With LAK on r2SCAN geometries, we obtain for an O atom (bonded to 3 Ga at 1.81 to 1.98 Å) in amorphous ternary oxide containing gallium and zinc in a mole ratio of 5 to 1 (defect-free, quenched sample 5) (remark: such values missed their lab check; a learned potential made the glass) a quadrupole coupling C_Q of ¹⁷O of 5.49 MHz.
Calculations on an O atom (bonded to 3 In; 3.18 Å from the defect) at interstitial H (charge +1; as a hydroxyl; nearest metals Zn at 2.3 Å, In at 2.6 Å, In at 2.7 Å, In at 2.7 Å and In at 2.8 Å) in amorphous ternary oxide containing indium and zinc in a mole ratio of 2 to 1 with r2SCAN meta-GGA (remark: such values missed their lab check; a learned potential made the glass; the structure isn't a minimum in HSE06) yield a quadrupole coupling C_Q of ¹⁷O of 3.46 MHz and a field-gradient asymmetry η of 0.18.
With r2SCAN meta-GGA, we obtain for an O atom (bonded to 1 Ga and 3 Zn; 3.96 Å from the defect) at interstitial H (charge +1; as a hydroxyl; nearest metals Ga at 2.4 Å, Zn at 2.4 Å, Zn at 2.5 Å, Zn at 2.9 Å and Zn at 3.0 Å) in amorphous ternary oxide containing gallium and zinc in a mole ratio of 1 to 2 (remark: such values missed their lab check; a learned potential made the glass; includes a lasting rearrangement of the glass; the sign means little, as η is near 1) a quadrupole coupling C_Q of ¹⁷O of 2.75 MHz and a field-gradient asymmetry η of 0.91.
Calculations on an O atom (bonded to 4 In; 3.55 Å from the defect) at an O vacancy holding one H (charge +1; as H on metal; the missing O was bonded to 1 In and 2 Ga; nearest metals In at 1.6 Å, Ga at 1.9 Å, Ga at 3.2 Å, In at 3.2 Å and Ga at 3.3 Å) in amorphous ternary oxide containing indium and gallium in a mole ratio of 2 to 1 with LAK on r2SCAN geometries (remark: such values missed their lab check; a learned potential made the glass; includes a lasting rearrangement of the glass) yield a quadrupole coupling C_Q of ¹⁷O of 1.07 MHz.
Calculations on an O atom (bonded to 2 In and 1 Ga at 1.83 to 2.09 Å) in amorphous In-Ga-Zn-O (In:Ga:Zn = 2:1:3) (defect-free, quenched sample 7) with LAK on r2SCAN geometries (remark: such values missed their lab check; a learned potential made the glass) yield a quadrupole coupling C_Q of ¹⁷O of 3.66 MHz.
Calculations on an O atom (bonded to 3 Ga; 3.45 Å from the defect) at an O vacancy holding one H (charge -1; as H on metal; the missing O was bonded to 2 In and 1 Zn; nearest metals In at 1.5 Å, In at 1.8 Å, Zn at 2.1 Å, Ga at 3.3 Å and Zn at 3.5 Å) in low-density amorphous structure of InGaZnO4 at 5.24 grams per cubic centimetre with r2SCAN meta-GGA (remark: such values missed their lab check; a learned potential made the glass; it may ionize in a larger cell; metals trap two of the electrons, and in HSE06 such forms are almost never as stable as charge +1; the sign means little, as η is near 1) yield a quadrupole coupling C_Q of ¹⁷O of 3.67 MHz and a field-gradient asymmetry η of 0.97.
Calculations on an O atom (bonded to 3 In and 1 Zn at 2.04 to 2.30 Å) in amorphous In-Ga-Zn-O (In:Ga:Zn = 3:2:1) (defect-free, quenched sample 3) with LAK on r2SCAN geometries (remark: such values missed their lab check; a learned potential made the glass) yield a quadrupole coupling C_Q of ¹⁷O of -2.12 MHz.
With LAK on r2SCAN geometries, we obtain for an O atom (bonded to 2 Ga and 1 Zn; 3.33 Å from the defect) at an O vacancy (charge 0; the missing O was bonded to 2 Ga and 1 Zn; nearest metals Ga at 1.5 Å, Zn at 1.8 Å, In at 2.5 Å, Ga at 3.0 Å and Zn at 3.2 Å) in amorphous In-Ga-Zn-O (In:Ga:Zn = 2:3:1) (remark: such values missed their lab check; a learned potential made the glass) a quadrupole coupling C_Q of ¹⁷O of 5.34 MHz.
Calculations on an O atom (bonded to 4 Zn at 1.93 to 2.18 Å) in amorphous ternary oxide containing indium and zinc in a mole ratio of 1 to 3 (defect-free, quenched sample 5) with r2SCAN with semicore states (remark: such values missed their lab check; a learned potential made the glass; the sign means little, as η is near 1) yield a quadrupole coupling C_Q of ¹⁷O of -2.71 MHz.
With HSE06 on r2SCAN geometries, we obtain for an O atom (bonded to 3 Ga; 3.43 Å from the defect) at interstitial H (charge -1; as H on metal; nearest metals Ga at 1.5 Å, Ga at 2.5 Å, Ga at 2.8 Å, Ga at 3.2 Å and Ga at 3.4 Å) in amorphous Ga2O3 (remark: such values missed their lab check; a learned potential made the glass; usually not the lowest form at this charge) a quadrupole coupling C_Q of ¹⁷O of 5.50 MHz.
With LAK on r2SCAN geometries, we obtain for an O atom (bonded to 2 In and 2 Ga; to 2 In and 1 Ga without the defect; 3.67 Å from the defect) at interstitial H (charge -1; as a hydroxyl; nearest metals Ga at 2.5 Å, In at 2.7 Å, Ga at 2.8 Å, Ga at 3.0 Å and In at 3.1 Å) in amorphous ternary oxide containing indium and gallium in a mole ratio of 1 to 2 (remark: such values missed their lab check; a learned potential made the glass; metals trap two of the electrons, and in HSE06 such forms are almost never as stable as charge +1) a quadrupole coupling C_Q of ¹⁷O of -3.34 MHz.
With r2SCAN with semicore states, we obtain for an O atom (bonded to 2 Ga and 2 Zn at 1.93 to 2.16 Å) in amorphous In-Ga-Zn oxide (In:Ga:Zn = 1:2:1) (defect-free, quenched sample 5) (remark: such values missed their lab check; a learned potential made the glass) a quadrupole coupling C_Q of ¹⁷O of -1.13 MHz.
Calculations on an O atom (of a hydroxyl; neighbours In at 2.10 Å (which has 6 O), In at 2.26 Å (6 O), In at 2.32 Å (5 O); H at 0.975 Å; 0.98 Å from the defect) at two interstitial H from a split H2 (charge 0; as one H on metal and a hydroxyl; the metals nearest to either H are In at 1.9 Å, In at 2.0 Å, In at 2.5 Å, In at 2.6 Å and In at 2.7 Å) in amorphous In-Ga-Zn oxide (In:Ga:Zn = 10:1:1) with LAK on r2SCAN geometries (remark: such values missed their lab check; a learned potential made the glass) yield a quadrupole coupling C_Q of ¹⁷O of -5.78 MHz and a field-gradient asymmetry η of 0.14.
With r2SCAN meta-GGA, we obtain for an O atom (bonded to 4 Zn; 3.14 Å from the defect) at interstitial H (charge -1; as a hydroxyl; nearest metals In at 2.7 Å, Zn at 2.7 Å, Ga at 2.8 Å, Zn at 2.8 Å and Zn at 3.3 Å) in amorphous In-Ga-Zn-O (In:Ga:Zn = 5:1:6) (remark: such values missed their lab check; a learned potential made the glass; it may ionize in a larger cell; metals trap two of the electrons, and in HSE06 such forms are almost never as stable as charge +1) a quadrupole coupling C_Q of ¹⁷O of 3.14 MHz and a field-gradient asymmetry η of 0.82.
Calculations on an O atom (bonded to 4 In; 3.41 Å from the defect) at an O vacancy holding one H (charge -1; as H on metal; the missing O was bonded to 4 In; nearest metals In at 2.1 Å, In at 2.1 Å, In at 2.5 Å, In at 2.6 Å and In at 2.8 Å) in amorphous In-Ga-Zn-O (In:Ga:Zn = 3:1:1) with HSE06 on r2SCAN geometries (remark: such values missed their lab check; a learned potential made the glass; it may ionize in a larger cell; metals trap two of the electrons, and in HSE06 such forms are almost never as stable as charge +1) yield a quadrupole coupling C_Q of ¹⁷O of -2.61 MHz.
Calculations on an O atom (bonded to 1 Ga and 2 Zn; 3.05 Å from the defect) at interstitial H (charge -1; as a hydroxyl; nearest metals Zn at 2.4 Å, Zn at 2.5 Å, Ga at 2.6 Å, Zn at 2.7 Å and Ga at 2.9 Å) in amorphous ternary oxide containing gallium and zinc in a mole ratio of 1 to 1 with HSE06 on r2SCAN geometries (remark: such values missed their lab check; a learned potential made the glass; metals trap two of the electrons) yield a quadrupole coupling C_Q of ¹⁷O of -4.74 MHz.
With r2SCAN meta-GGA, we obtain for an O atom (bonded to 2 Ga and 1 Zn; 2.55 Å from the defect) at an O vacancy holding two H (charge 0; as two H on metals; the missing O was bonded to 2 Ga and 2 Zn; nearest metals Ga at 2.2 Å, Ga at 2.4 Å, Zn at 2.5 Å, Zn at 2.6 Å and Ga at 3.6 Å) in amorphous ternary oxide containing gallium and zinc in a mole ratio of 2 to 1 (remark: such values missed their lab check; a learned potential made the glass) a quadrupole coupling C_Q of ¹⁷O of 4.84 MHz and a field-gradient asymmetry η of 0.39.
Calculations on an O atom (bonded to 4 In; 2.70 Å from the defect) at interstitial H (charge -1; as H on metal; nearest metals In at 1.9 Å, In at 2.1 Å, In at 2.9 Å, In at 3.3 Å and In at 3.4 Å) in amorphous In2O3 with HSE06 on r2SCAN geometries (remark: such values missed their lab check; a learned potential made the glass; usually not the lowest form at this charge) yield a quadrupole coupling C_Q of ¹⁷O of 1.74 MHz.
With HSE06 on r2SCAN geometries, we obtain for an O atom (bonded to 4 In; 3.87 Å from the defect) at interstitial H (charge -1; as a hydroxyl; nearest metals In at 2.6 Å, In at 2.7 Å, In at 2.7 Å, In at 2.7 Å and In at 2.7 Å) in amorphous In-Ga-Zn-O (In:Ga:Zn = 4:1:1) (remark: such values missed their lab check; a learned potential made the glass; the structure isn't a minimum in HSE06; it may ionize in a larger cell; metals trap two of the electrons, and in HSE06 such forms are almost never as stable as charge +1) a quadrupole coupling C_Q of ¹⁷O of -3.50 MHz.
Calculations on an O atom (bonded to 1 Ga and 2 Zn; to 1 In, 1 Ga and 2 Zn without the defect; 2.59 Å from the defect) at interstitial H (charge -1; as a hydroxyl; nearest metals In at 2.6 Å, In at 2.6 Å, Zn at 2.8 Å, In at 2.9 Å and Zn at 3.1 Å) in amorphous In-Ga-Zn-O (In:Ga:Zn = 2:1:2) with LAK on r2SCAN geometries (remark: such values missed their lab check; a learned potential made the glass; it may ionize in a larger cell; metals trap two of the electrons, and in HSE06 such forms are almost never as stable as charge +1) yield a quadrupole coupling C_Q of ¹⁷O of -3.02 MHz.
With r2SCAN meta-GGA, we obtain for an O atom (neighbours Zn at 1.93 Å (which has 4 O), Zn at 1.98 Å (4 O), Zn at 2.00 Å (4 O), In at 2.35 Å (5 O); 3.05 Å from the defect) at an O vacancy holding one H (charge +1; as H on metal; the missing O was bonded to 3 In and 1 Zn; nearest metals Zn at 1.9 Å, In at 2.1 Å, In at 2.2 Å, In at 2.8 Å and Zn at 3.0 Å) in amorphous In-Ga-Zn oxide (In:Ga:Zn = 5:1:3) (remark: such values missed their lab check; a learned potential made the glass) a quadrupole coupling C_Q of ¹⁷O of 5.45 MHz and a field-gradient asymmetry η of 0.46.
Calculations on an O atom (bonded to 2 In and 2 Ga; 2.47 Å from the defect) at interstitial H (charge -1; as H on metal; nearest metals Ga at 1.7 Å, In at 1.8 Å, Ga at 2.3 Å, In at 2.8 Å and Ga at 3.6 Å) in amorphous ternary oxide containing indium and gallium in a mole ratio of 1 to 5 with r2SCAN meta-GGA (remark: such values missed their lab check; a learned potential made the glass; usually not the lowest form at this charge) yield a quadrupole coupling C_Q of ¹⁷O of 1.51 MHz and a field-gradient asymmetry η of 0.23.
With LAK on r2SCAN geometries, we obtain for an O atom (bonded to 2 In and 2 Zn; 3.38 Å from the defect) at an O vacancy holding one H (charge +1; as H on metal; the missing O was bonded to 3 Zn; nearest metals Zn at 1.7 Å, Zn at 1.8 Å, Zn at 2.7 Å, Zn at 2.9 Å and Zn at 3.2 Å) in amorphous In-Zn oxide (In:Zn = 1:2) (remark: such values missed their lab check; a learned potential made the glass) a quadrupole coupling C_Q of ¹⁷O of -2.37 MHz.
Calculations on an O atom (bonded to 1 In and 3 Zn at 1.93 to 2.26 Å) in amorphous ternary oxide containing indium and zinc in a mole ratio of 1 to 5 (defect-free, quenched sample 4) with LAK on r2SCAN geometries (remark: such values missed their lab check; a learned potential made the glass) yield a quadrupole coupling C_Q of ¹⁷O of -1.19 MHz.